{"formula": "Cu6OF11", "sg": "P1", "xc": "DFT-r2SCAN", "atomic volume [Å^3/atom]": 11.1}
{"formula": "RbBiCu2Cl6", "sg": "#148", "xc": "r2SCAN shifted to the HSE06 gap + SOC", "theoretical energy difference ΔE (absorption onset minus band gap) [eV]": 0.06, "direct optical absorption onset E_onset at 10 μm⁻¹ [eV]": 2.79, "direct-transition absorption coefficient α(589 nm) [per μm]": 0.00, "ideal solar cell efficiency for a 0.5 μm thick absorber with direct absorption only [%]": 8.4}
{"formula": "NpTe2Br2", "sg": "#12", "xc": "r2SCAN+rVV10", "energy above the ground-state hull [meV/atom]": 113, "cohesive energy [eV per atom]": 3.76, "calculated density [g/cm³]": 6.26, "formation energy with SOC [eV per atom]": -1.158}
{"formula": "RbCoOs2O8", "sg": "#12", "xc": "r2SCAN+U", "mean Bader basin volume V_Bader of Rb [Å3]": 26.0, "mean Bader basin volume V_Bader of Co [Å3]": 8.8, "mean Bader basin volume V_Bader of Os [Å3]": 13.9, "mean Bader basin volume V_Bader of O [Å3]": 16.3}
{"formula": "Ca3La2Ge4", "sg": "P21/c", "xc": "DFT-r2SCAN", "number of 4p electrons per germanium atom in filled states": 3.5, "band center ε_4p − E_VBM of occupied Ge states [eV]": -1.65}
{"formula": "GaAlCrF6", "sg": "#5", "xc": "r2SCAN+U", "atomic volume [Å^3/atom]": 15.0}
{"formula": "AgIn2PSe2", "sg": "#119", "xc": "r2SCAN+rVV10", "ΔE(VB1–VB2) [eV]": 0.00}
{"formula": "Rb6PbCl8", "sg": "R-3", "xc": "r2SCAN+rVV10", "closest Pb–Cl contact distance [angstrom]": 2.89, "closest Rb–Cl contact distance [angstrom]": 3.26}